formula	case	theory	remark	energy relative to AbBcBbA BcCaCcB stacking [meV per unit cell]	interlayer spacing between the facing atomic planes [Å]	electrostatic potential step (vacuum above minus below) [mV]
bilayer of WSiGeN4 (N-Ge-N-W-N-Si-N from the bottom) on WSi2N4 in AbBcBbA AbBcBbA stacking	anion positions in capital letters, lowest plane first, strained to remove the lattice mismatch	LDA	not checked against measurements	47.17	3.575	526.1